Calculated properties

Calculations on Re incorporated on the Si sublattice in 4H-SiC (4H polytype, charge +1, spin 1, on the quasi-cubic site of Si, about C3v symmetry, nucleus: C with 4 Si at 1.87 to 1.89 Å, 4.38 Å from the atom with the most spin, mean of 6 alike) with HSE06 yield a smallest-magnitude principal component of the carbon-13 HFC tensor of 0.87 MHz, a ¹³C hyperfine tensor eigenvalue with the second-largest absolute value of 0.95 MHz, a principal ¹³C hyperfine coupling constant of largest magnitude of 2.03 MHz and a core polarisation term of the ¹³C isotropic HFCC of -0.18 MHz.
Calculations on a Mg-vacancy complex in cubic diamond (C) (charge -2, spin 1, about D3d symmetry, nucleus: C with 4 C at 1.50 to 1.55 Å, 1.5 Å from the atom with the most spin, mean of 12 alike) with HSE06 yield a smallest-magnitude principal component of the carbon-13 HFC tensor of -2.33 MHz, a ¹³C hyperfine tensor eigenvalue with the second-largest absolute value of -3.88 MHz, a principal ¹³C hyperfine coupling constant of largest magnitude of -4.80 MHz and a core polarisation term of the ¹³C isotropic HFCC of -0.19 MHz.